Calculated properties

r2SCAN meta-GGA predicts that a neutral missing selenium atom (next to 4 Ni) in PdNi₅Se₈ in I-4m2, No. 119 (supercell size: 28 atoms) has a density of states N(E) averaged over approximately EF ± 0.4 eV of 0.540 states/eV per atom.

DFT (PBEsol) predicts that neutral interstitial lithium in Ga₃AlN₂As₂ in Pm, No. 6 (supercell size: 32 atoms) has a density of states N(E) averaged over approximately EF ± 0.4 eV of 0.120 states/eV per atom.

HSEsol gives CaMgAu2 in P4/mmm a density of states N(E) averaged over approximately EF ± 0.4 eV of 0.343 states/eV per atom.

r2SCAN+D3(BJ)-ATM predicts that Sc₅S₂ in C2/c, No. 15 has a density of states N(E) averaged over approximately EF ± 0.4 eV of 0.907 states/eV per atom.

DFT (PBEsol) predicts that a neutral missing niobium atom (site 1 of 3) in Nb₅Ru in P4/mmm, No. 123 (supercell size: 24 atoms) has a density of states N(E) averaged over approximately EF ± 0.4 eV of 0.842 states/eV per atom.

DFT-LDA gives 1T-TiTe₂ in P-3m1, No. 164 a density of states N(E) averaged over approximately EF ± 0.4 eV of 0.517 states/eV per atom.

r2SCAN+rVV10 gives Y₆GaSn₂ in P-62m, No. 189 a density of states N(E) averaged over approximately EF ± 0.4 eV of 1.206 states/eV per atom.

OFR2 predicts that a neutral hafnium antisite on the copper site in HfCu₄Al in F-43m, No. 216 (supercell size: 48 atoms) has a density of states N(E) averaged over approximately EF ± 0.4 eV of 0.464 states/eV per atom.

DFT (PBEsol) predicts that Si substituting for Bi in Sc4BBi2 in I4/mmm (1 in 10) has a density of states N(E) averaged over approximately EF ± 0.4 eV of 0.585 states/eV per atom.

DFT (PBEsol) gives a carbon-on-nitrogen substitution in Zr₂InN in P2₁/m, No. 11 (1 out of 8) a density of states N(E) averaged over approximately EF ± 0.4 eV of 0.505 states/eV per atom.

r2SCAN meta-GGA predicts that a neutral missing carbon atom (site 4 of 4) in Ge₇SiC₄ in P3m1, No. 156 (supercell size: 36 atoms) has a density of states N(E) averaged over approximately EF ± 0.4 eV of 0.202 states/eV per atom.

DFT (PBEsol) gives CrMn₂Si in P4/mmm, No. 123 a density of states N(E) averaged over approximately EF ± 0.4 eV of 0.777 states/eV per atom.

DFT (PBEsol) predicts that a selenium-on-sulfur substitution in Sc₃Te₂S₂ in P-1, No. 2 (1 out of 10) has a density of states N(E) averaged over approximately EF ± 0.4 eV of 0.324 states/eV per atom.

r2SCAN+SOC gives a neutral missing carbon atom (site 2 of 4) in HfTa₅C₆ in P4/mmm, No. 123 (supercell size: 48 atoms) a density of states N(E) averaged over approximately EF ± 0.4 eV of 0.291 states/eV per atom.

DFT (PBEsol) gives neutral interstitial carbon in Sc₂CoAl₈ in P4/mmm, No. 123 (supercell size: 33 atoms) a density of states N(E) averaged over approximately EF ± 0.4 eV of 0.318 states/eV per atom.

optB86b-vdW predicts that a rhenium-on-molybdenum substitution in VMoC in P3m1, No. 156 (16.7% Re doping) has a density of states N(E) averaged over approximately EF ± 0.4 eV of 0.504 states/eV per atom.

optB88-vdW predicts that TaNi₇ in P-6m2, No. 187 has a density of states N(E) averaged over approximately EF ± 0.4 eV of 1.407 states/eV per atom.

HSE06 hybrid DFT predicts that MgSc₂In in Cmcm, No. 63 has a density of states N(E) averaged over approximately EF ± 0.4 eV of 0.538 states/eV per atom.

DFT (PBEsol) gives an iron-on-nickel substitution in Nb₃Ni in Pm-3n, No. 223 (1 out of 8) a density of states N(E) averaged over approximately EF ± 0.4 eV of 1.085 states/eV per atom.

SCAN+rVV10 predicts that a neutral C vacancy (next to 6 Ti) in ZrTi3C2S2 in P3m1 (32-atom cell) has a density of states N(E) averaged over approximately EF ± 0.4 eV of 0.422 states/eV per atom.

DFT (PBEsol) gives a neutral silver antisite on the platinum site (4-fold site) in Sr₂Pt₃AgSn₄ in P-4m2, No. 115 (supercell size: 30 atoms) a density of states N(E) averaged over approximately EF ± 0.4 eV of 0.434 states/eV per atom.

DFT (PBEsol) predicts that a lithium-on-silver substitution in YbAg₂Si₂ in I4/mmm, No. 139 (1 out of 10) (remark: doubtful: the average over energy may be far from the value at the Fermi level itself, and can even change the other way) has a density of states N(E) averaged over approximately EF ± 0.4 eV of 2.470 states/eV per atom.

r2SCAN meta-GGA gives a tin-on-gallium substitution (5-fold site) in Sr₃Mg₃Ga₈ in C2/m, No. 12 (1 out of 16) a density of states N(E) averaged over approximately EF ± 0.4 eV of 0.295 states/eV per atom.

HSE06 hybrid DFT gives a tin-on-copper substitution (site 2 of 2) in Cu₃AsS₄ in Pmn2₁, No. 31 (1 out of 12) a density of states N(E) averaged over approximately EF ± 0.4 eV of 0.236 states/eV per atom.

MS-B86bl gives Zn substituting for Ag in a sheet of Ag2TcBr6 (1 in 8) a density of states N(E) averaged over approximately EF ± 0.4 eV of 0.816 states/eV per atom.

BEEF-vdW predicts that a lithium-on-silicon substitution (site 2 of 3) in β′-Mg₉Si₅ (1 out of 10) has a density of states N(E) averaged over approximately EF ± 0.4 eV of 0.240 states/eV per atom.

r2SCAN meta-GGA gives Ca₂MgRh₃ in P6₃/mmc, No. 194 a density of states N(E) averaged over approximately EF ± 0.4 eV of 0.785 states/eV per atom.

TM predicts that Ta6NbMo in Cmmm has a density of states N(E) averaged over approximately EF ± 0.4 eV of 1.252 states/eV per atom.

DFT (PBEsol) gives CuNi₅Te₈ in I-4m2, No. 119 a density of states N(E) averaged over approximately EF ± 0.4 eV of 0.615 states/eV per atom.

SCAN+rVV10 gives Ru₉Ir in P-6m2, No. 187 (remark: doubtful: the average over energy may be far from the value at the Fermi level itself, and can even change the other way) a density of states N(E) averaged over approximately EF ± 0.4 eV of 0.767 states/eV per atom.

DFT (PBEsol) gives a neutral silicon antisite on the copper site (site 4 of 4) in Cu₆InSi in Pmm2, No. 25 (supercell size: 32 atoms) a density of states N(E) averaged over approximately EF ± 0.4 eV of 0.258 states/eV per atom.

DFT (PBEsol) predicts that VSnS₄ in P2₁/c, No. 14 has a density of states N(E) averaged over approximately EF ± 0.4 eV of 0.500 states/eV per atom, a spin polarization near EF of 25.04 % and a largest single-site spin moment (m_max) of 1.143 μ_B.